Computed values

* PaHg2TlCl6 (space group Fm-3m): r2SCAN+rVV10 closest Pa–Cl contact distance 2.55 Å, closest Tl–Cl contact distance 3.10 Å, closest Hg–Cl contact distance 4.00 Å
* Pd19Ge12 (space group C2): DFT-r2SCAN closest Pd–Ge contact distance 2.42 Å
* Zn4Co2Y3 (space group C2/m): DFT-r2SCAN closest Co–Zn contact distance 2.45 Å, minimum Zn–Zn interatomic distance 2.48 Å, closest Y–Co contact distance 3.00 Å
* MoIn2Ba3O9 (space group P-3m1): DFT-r2SCAN closest Mo–O contact distance 1.93 Å, closest In–O contact distance 2.08 Å, closest Ba–O contact distance 2.83 Å
* CdLiKO2 (space group C2/m): DFT-r2SCAN closest Li–O contact distance 1.97 Å, closest Cd–O contact distance 2.16 Å, closest K–O contact distance 2.64 Å
* B5H11 (space group P21/c): r2SCAN+rVV10 closest B–H contact distance 1.18 Å
* C14H13N3O3S (space group P21): r2SCAN+rVV10 closest H–N contact distance 1.01 Å, closest C–H contact distance 1.08 Å, closest C–O contact distance 1.25 Å, closest C–N contact distance 1.31 Å, minimum C–C interatomic distance 1.38 Å, closest O–S contact distance 1.44 Å
* La4PdSn3 (space group Pmm2): DFT-r2SCAN closest Pd–Sn contact distance 2.92 Å, minimum Sn–Sn interatomic distance 3.06 Å, closest La–Pd contact distance 3.16 Å, closest La–Sn contact distance 3.29 Å